DFT results

Task: estimate the PBE result for rutile SnO2 (space group P42/mnm) (+0.5% biaxial strain in the (001) plane).
Answer: (001) out-of-plane strain -0.339 %

Q: What does PBE+D3(BJ) give for α-lead(II) oxide (-1% biaxial strain in the (001) plane)?
A: The (001) out-of-plane strain is 1.262 %.

Q: What does PBEsol give for tetragonal HfNbC2 (space group P4/mmm) (+1.5% biaxial strain in the (001) plane)?
A: The (001) out-of-plane strain is -0.516 %.

Q: What does r2SCAN give for Cu3Se2 (space group P-421m) (+2% biaxial strain in the (001) plane)?
A: The (001) out-of-plane strain is -2.398 %.

Q: What does PBE+D3(BJ) give for tetragonal ordered Cd0.5Hg0.5I2 (space group P-4m2) (-0.75% biaxial strain in the (001) plane)?
A: The (001) out-of-plane strain is 1.032 %.

Q: What does PBE give for tetragonal Fe4CoPt3 (space group I4/mmm) (-1.2% biaxial strain in the (001) plane)?
A: The (001) out-of-plane strain is 1.377 %.

Task: estimate the PBEsol result for tetragonal ordered AgGa0.5Al0.5S2 (space group I-4) (+1.6% biaxial strain in the (001) plane).
Answer: (001) out-of-plane strain -2.376 %

Task: estimate the PBE result for t-zirconia (-3.6% biaxial strain in the (001) plane).
Answer: (001) out-of-plane strain 1.946 %